First-principles data

At the r²SCAN level, vacancy-ordered double perovskite Cs<sub>2</sub>PtBr<sub>6</sub> shows a density of 4.961 g/cc, an average distance from each atom to its closest neighbor of 2.790 Å, a unit-cell parameter a of 10.80 Å and a ⟨d⟩ from the Pt site to its 6 NNs of 2.495 Å. In experiments on it, a = 10.67 Å (K2PtCl6 type).

At the r²SCAN level, ε-TiH2 (space group I4/mmm) shows a density of 3.877 g/cc, an average distance from each atom to its closest neighbor of 1.910 Å, a unit-cell parameter a of 3.200 Å, a cell parameter along the c axis of 4.174 Å and a shortest Ti–X distance (X any atom) of 1.910 Å. Measurements on it find a density of 3.91 g/cm³ (face-centred tetragonal) and a = 4.44 Å (ε, face-centred tetragonal, face-centred tetragonal cell, cathodically formed hydride layer).

At the r²SCAN level, In<sub>2</sub>BAs<sub>2</sub>Sb (space group I-4m2) shows a density of 5.672 g/cc, an average distance from each atom to its closest neighbor of 2.471 Å, a unit-cell parameter a of 4.047 Å, a cell parameter along the c axis of 18.30 Å and a ⟨d⟩ from the B site to its 4 NNs of 2.285 Å.

According to PBEsol, Cu<sub>3</sub>Ni (space group P-6m2) has a density of 9.357 g/cc, an average distance from each atom to its closest neighbor of 2.489 Å, a unit-cell parameter a of 2.489 Å, a cell parameter along the c axis of 8.245 Å and a ⟨d⟩ from the Cu site to its 12 NNs of 2.505 Å.

At the PBEsol level, ZrVSi<sub>2</sub> (space group P4/mmm) shows a density of 4.926 g/cc, an average distance from each atom to its closest neighbor of 2.546 Å, a unit-cell parameter a of 3.623 Å, a cell parameter along the c axis of 5.092 Å and a ⟨d⟩ from the Si site to its 6 NNs of 2.557 Å.

According to PBEsol, SrNa (space group Pm-3m) has a density of 2.078 g/cc, an average distance from each atom to its closest neighbor of 3.858 Å, a unit-cell parameter a of 4.454 Å and a ⟨d⟩ from the Na site to its 8 NNs of 3.858 Å.

According to PBEsol, TaMo<sub>2</sub> (space group I4/mmm) has a density of 12.88 g/cc, an average distance from each atom to its closest neighbor of 2.730 Å, a unit-cell parameter a of 3.169 Å, a cell parameter along the c axis of 9.570 Å and a ⟨d⟩ from the Mo site to its 10 NNs of 2.825 Å.

According to PBEsol, TiMoC (space group R3m) has a density of 6.931 g/cc, an average distance from each atom to its closest neighbor of 2.090 Å, a unit-cell parameter a of 3.019 Å, a cell parameter along the c axis of 14.19 Å and a ⟨d⟩ from the Ti site to its 3 NNs of 2.093 Å.

At the PBEsol level, Ga<sub>2</sub>Se<sub>3</sub> (space group R-3c) shows a density of 5.870 g/cc, an average distance from each atom to its closest neighbor of 2.527 Å, a unit-cell parameter a of 6.486 Å, a cell parameter along the c axis of 17.53 Å and a ⟨d⟩ from the Se site to its 4 NNs of 2.599 Å.

According to PBEsol, SiGe7 (space group P-43m) has a density of 4.973 g/cc, an average distance from each atom to its closest neighbor of 2.427 Å, a unit-cell parameter a of 5.637 Å, an avg. distance from Ge to its 4 NNs of 2.445 Å and an avg. distance from Si to its 4 NNs of 2.412 Å.

According to PBEsol, 4H-C has a density of 3.543 g/cc, an average distance from each atom to its closest neighbor of 1.537 Å, a unit-cell parameter a of 2.507 Å, a cell parameter along the c axis of 8.271 Å and a ⟨d⟩ from the C site to its 4 NNs of 1.541 Å. Experimentally, C (lonsdaleite (hexagonal diamond), P63/mmc) has a density of 3.51 g/cm³ (calculated density).

According to PBEsol, In<sub>2</sub>GaN<sub>3</sub> (space group P-3m1) has a density of 8.205 g/cc, an average distance from each atom to its closest neighbor of 2.234 Å, a unit-cell parameter a of 3.189 Å, a cell parameter along the c axis of 7.843 Å and a ⟨d⟩ from the Ga site to its 6 NNs of 2.176 Å.

According to PBEsol, D022 TiAl<sub>3</sub> (space group I4/mmm) has a density of 3.435 g/cc, an average distance from each atom to its closest neighbor of 2.698 Å, a unit-cell parameter a of 3.815 Å, a cell parameter along the c axis of 8.556 Å and a ⟨d⟩ from the Ti site to its 12 NNs of 2.810 Å. Experimentally, TiAl3 (I4/mmm) has a density of 3.369 g/cm³ (D0_22) and a = 3.848 Å (tetragonal).

At the r²SCAN level, Tl<sub>2</sub>SiF<sub>6</sub> (space group Fm-3m) shows a density of 6.133 g/cc, an average distance from each atom to its closest neighbor of 1.992 Å, a unit-cell parameter a of 8.418 Å and a ⟨d⟩ from the Tl site to its 12 NNs of 3.003 Å. As measured, it has a density of 5.72 g/cm³ and a = 8.6 Å (J1_1 (K2PtCl6 type), diffraction).

At the PBEsol level, Cu3SbTe4 (space group P-43m) shows a density of 7.157 g/cc, an average distance from each atom to its closest neighbor of 2.693 Å, a unit-cell parameter a of 5.758 Å and a ⟨d⟩ from the Sb site to its 10 NNs of 2.896 Å.

At the PBEsol level, rock-salt MgSe (space group Fm-3m) (+1.5% uniaxial strain along [110]) shows a density of 4.204 g/cc, an average distance from each atom to its closest neighbor of 2.716 Å, a shortest Se nearest-neighbour distance of 2.716 Å, a first-shell Se bond distance (max.) of 2.741 Å and an average Poisson strain of -0.333 %. As measured, unstrained MgSe (rock salt, Fm-3m) has a density of 4.21 g/cm³.

According to PBEsol, BAl<sub>3</sub>As<sub>4</sub> (space group R3m) has a density of 3.937 g/cc, an average distance from each atom to its closest neighbor of 2.313 Å, a unit-cell parameter a of 3.861 Å, a cell parameter along the c axis of 38.37 Å and a ⟨d⟩ from the B site to its 4 NNs of 2.257 Å.

According to PBEsol, Be (space group P6<sub>3</sub>/mmc) has a density of 1.908 g/cc, an average distance from each atom to its closest neighbor of 2.202 Å, a unit-cell parameter a of 2.259 Å, a cell parameter along the c axis of 3.548 Å and a ⟨d⟩ from the Be site to its 12 NNs of 2.231 Å. In experiments on Be (P63/mmc), the density is 1850 kg/m³ (at STP) and a = 2.286, c = 3.583 Å (hcp, 291 K).

At the r²SCAN level, BaAu<sub>2</sub>S<sub>2</sub> (space group I4/mmm) shows a density of 8.806 g/cc, an average distance from each atom to its closest neighbor of 2.833 Å, a unit-cell parameter a of 4.062 Å, a cell parameter along the c axis of 13.61 Å and a ⟨d⟩ from the Au site to its 4 NNs of 2.721 Å.

According to PBEsol, In3BN4 (space group P-43m) has a density of 6.881 g/cc, an average distance from each atom to its closest neighbor of 1.829 Å, a unit-cell parameter a of 4.630 Å, an avg. distance from B to its 4 NNs of 1.632 Å and an avg. distance from In to its 4 NNs of 2.158 Å.

According to PBEsol, B1 KF (-1% biaxial strain in the (001) plane) has a density of 2.619 g/cc, an average distance from each atom to its closest neighbor of 2.628 Å, a shortest K nearest-neighbour distance of 2.628 Å, a first-shell K bond distance (max.) of 2.666 Å and an out-of-plane strain ε<sub>⊥</sub> for the (001) orientation of 0.419 %. Experiment gives unstrained KF (cubic, Fm-3m) a density of 2.48 g/cm³ (298 K).

According to PBEsol, AgCuSn<sub>3</sub> (space group P3m1) has a density of 7.881 g/cc, an average distance from each atom to its closest neighbor of 2.758 Å, a unit-cell parameter a of 4.392 Å, a cell parameter along the c axis of 6.654 Å and a Sn-site bond distance averaged over the first neighbor shell of 3.116 Å.

According to r²SCAN, Cs2AgPCl6 (space group Fm-3m) has a density of 3.754 g/cc, an average distance from each atom to its closest neighbor of 2.706 Å, a unit-cell parameter a of 10.30 Å and a ⟨d⟩ from the P site to its 6 NNs of 2.437 Å.

At the PBEsol level, rock-salt ZnTe (space group Fm-3m) shows a density of 7.108 g/cc, an average distance from each atom to its closest neighbor of 2.825 Å, a unit-cell parameter a of 5.650 Å and a shortest Zn–X distance (X any atom) of 2.825 Å. When ZnTe (cubic, F-43m) is measured, the density is 5.636 g/cm³ (single crystal, 298 K).